DFT results

According to DD-RSH-CAM, O at the Te position (O_Te) in Cd1 Mg3 Te4 [P-43m, No. 215] (an ordered alloy) has an O–Mg nearest-neighbour bond length for charge +1 of 1.89 angstrom, an off-centre displacement of the O atom at charge +1 of 0.65 angstrom, an O–Mg nearest-neighbour bond length for charge 0 of 1.94 angstrom, an off-centre displacement of the O atom at charge 0 of 0.62 angstrom, an O–Mg nearest-neighbour bond length for charge -1 of 1.93 angstrom and an off-centre displacement of the O atom at charge -1 of 0.68 angstrom.